Simulation summary

Q: What does r2SCAN+rVV10 give for the (20-21) surface of Pd1 Xe35 (No. 187) (remark: perhaps lowered by a distortion)?
A: The surface energy is 0.03 J/m².

Q: What does r2SCAN+U give for the (01-15) surface of MnHfO3 (R3c) (remark: may be polar)?
A: The surface energy is 1.62 J/m².

Q: What does DFT (r2SCAN) give for the (111) surface of Ca1 Ge3 La1 (No. 70)?
A: The surface energy is 0.75 J/m².

Q: What does DFT (r2SCAN) give for the (0001) surface of Ga15 Ho8 Sb1 (No. 187)?
A: The surface energy is 1.46 J/m².

Q: What does r2SCAN+rVV10 give for the (301) surface of Cl5 Cs3 Mg1 (No. 140)?
A: The surface energy is 0.26 J/m².

Task: estimate the DFT (r2SCAN) result for the (301) surface of Cs1 O8 Pd2 Rh2 (No. 84).
Answer: surface energy 1.16 J/m²

Task: estimate the r2SCAN+rVV10 result for the (100) surface of Ba4Ge2Te3 (F-43m).
Answer: surface energy 0.29 J/m²

Task: estimate the r2SCAN+rVV10 result for the (13-5) surface of Ca15Mg6Sb4As2S12 (C2/m).
Answer: surface energy 0.67 J/m²

Q: What does DFT (r2SCAN) give for the (02-21) surface of Co1 N1 Ni6 (No. 148)?
A: The surface energy is 2.09 J/m².

Q: What does DFT (r2SCAN) give for the (201) surface of Cu3 Ir8 Li4 Sb4 Sc3 Sn6 Zr7 (No. 8) (remark: may be polar)?
A: The surface energy is 1.57 J/m².

Task: estimate the DFT (r2SCAN) result for the (20-23) surface of InTi4N3 (P63/mmc).
Answer: surface energy 1.94 J/m²

Task: estimate the DFT (r2SCAN) result for the (011) surface of Ag13 Zn2 (No. 2).
Answer: surface energy 0.97 J/m²